Computed values

## cubic titanium nickel tin (110)/silicon carbide (110) (F-43m)
r²SCAN+rVV10 with HSE06 band edges results
barrier height for holes going from the film to the substrate: 0.927 eV
barrier height for electrons going from the substrate to the film: -0.702 eV

## orthorhombic Hf<sub>3</sub>AlN(001) deposited on cubic carbon(111)
r²SCAN+rVV10 results
shortest film–substrate distance: 1.99 Å

## Fm-3m Cu(100) on Pnma Co2Si(001), fit 3
r²SCAN+rVV10 results
ideal work of separation (W<sub>sep</sub>): 3.27 J m-2
shortest film–substrate distance: 2.21 Å
work function difference (film minus the substrate): -0.194 eV

## magnesium hydroxide/bismuth selenide bilayer
HSE06 with r²SCAN's spin-orbit shift results
remark: unreliable, as it has next to no gap
calculated band gap of the bottom layer: 0.915 eV
calculated band gap of the top layer: 4.69 eV

## rhombohedral Pd<sub>20</sub>Te<sub>7</sub>(11-20) deposited on orthorhombic titanium monosilicide (210)
r²SCAN+rVV10 results
ideal work of separation (W<sub>sep</sub>): 2.70 J m-2
shortest film–substrate distance: 2.30 Å
work function difference (film minus the substrate): 0.425 eV

## monolayer MoSSe (S side down) on ZrC(100)
r²SCAN+rVV10 results
W<sub>ad</sub> (unrelaxed): 0.642 J m-2
interfacial spacing: 2.97 Å
WF of the contact: 4.01 eV
change in E<sub>vac</sub> after adding the 2D layer: -0.165 eV

## molybdenum disulfide/tungsten ditelluride bilayer
HSE06 with r²SCAN's spin-orbit shift results
calculated band gap of the bottom layer: 1.14 eV
calculated band gap of the top layer: 2.07 eV

## cubic NbRh<sub>3</sub>(100) deposited on cubic copper(100)
r²SCAN+rVV10 results
ideal work of separation (W<sub>sep</sub>): 3.79 J m-2
shortest film–substrate distance: 2.43 Å
work function difference (film minus the substrate): 0.139 eV